Computed values

Mn4O7S (P1) was studied in r2SCAN+U, where its formation energy equals -1.74 eV per atom.
SrRh2Ge4 (Pm) was studied in DFT (r2SCAN), where its formation energy equals -0.58 eV per atom.
CuAl2PN4 (Pc) was studied in AFQMC on cohesion (with the RPA's size correction), where its auxiliary-field QMC cohesive energy E_coh equals 5.18 eV per atom and its correlation fraction of the cohesive energy (E_coh^corr/E_coh) equals 43 %.
Within DFT (r2SCAN), Zr4Ca3As3 (C2/m) is found to have a ρ_calc of 5.02 g cm⁻³, an energy above the convex hull of competing phases of 151 meV atom⁻¹, a crystal binding energy relative to isolated atoms of 4.64 eV per atom and a total density of states (TDOS) at EF of 0.23 per eV per atom.
MnNiO3 (R3c) was studied in DFT (r2SCAN), where its largest atom-resolved magnetic moment equals 2.44 μB, its μ0M equals 0.25 T and its E(lowest non-FM order) − E(FM) equals -69 meV per magnetic atom. Experimentally, MnNiO3 (R-3) has an ordered moment of 2.2 μB (for Mn, neutron diffraction). Experimentally, MnNiO3 (ilmenite, R-3) has a saturation magnetisation of 0.126 T (298 K).
Within DFT (r2SCAN), LiVN (F-43m) (remark: the magnetic order is undecided) is found to have a largest atom-resolved magnetic moment of 1.50 μB, a μ0M of 0.79 T, an abs(P(EF)) of 18 % and an E(lowest non-FM order) − E(FM) of 1 meV per magnetic atom.
2H-ScCuO2 (non-spin-polarized) was studied in DFT (r2SCAN), where its ρ_calc equals 4.59 g cm⁻³ and its crystal binding energy relative to isolated atoms equals 5.99 eV per atom.
Sr2Mo2O5 (C2/c) was studied in DFT (r2SCAN), where its ρ_calc equals 5.93 g cm⁻³, its energy above the convex hull of competing phases equals 75 meV atom⁻¹ and its crystal binding energy relative to isolated atoms equals 5.69 eV per atom.
Mn2CoGe (Imm2) was studied in DFT (r2SCAN), where its ρ_calc equals 7.65 g cm⁻³, its energy above the convex hull of competing phases equals 92 meV atom⁻¹, its crystal binding energy relative to isolated atoms equals 3.90 eV per atom and its total density of states (TDOS) at EF equals 0.56 per eV per atom.
Within DFT (r2SCAN), IrTa2Si (P4_2/n) is found to have a V/N of 15.8 Å³/atom.
Within DFT (r2SCAN), Li4O (P6/mmm) is found to have a ρ_calc of 1.08 g cm⁻³, an energy above the convex hull of competing phases of 278 meV atom⁻¹, a crystal binding energy relative to isolated atoms of 2.74 eV per atom and a total density of states (TDOS) at EF of 0.15 per eV per atom.
Within DFT (r2SCAN), Fe5Zn4CsS12 (P1) is found to have a V/N of 21.8 Å³/atom.
Within r2SCAN+rVV10, Pb5O4 (F-43m) is found to have a ρ_calc of 7.38 g cm⁻³, an energy above the convex hull of competing phases of 328 meV atom⁻¹, a crystal binding energy relative to isolated atoms of 3.79 eV per atom and a total density of states (TDOS) at EF of 0.43 per eV per atom.
Within r2SCAN+rVV10, CoO2H (Pmn2_1) is found to have a compression modulus of 239 GPa.
Bi2Hg3P4 (Pm) was studied in r2SCAN+rVV10, where its V/N equals 25.5 Å³/atom.
Ti4Cr2AlC5 (P63/mmc) was studied in DFT (r2SCAN), where its ρ_calc equals 4.90 g cm⁻³, its energy above the convex hull of competing phases equals 4 meV atom⁻¹, its crystal binding energy relative to isolated atoms equals 6.32 eV per atom and its total density of states (TDOS) at EF equals 0.21 per eV per atom.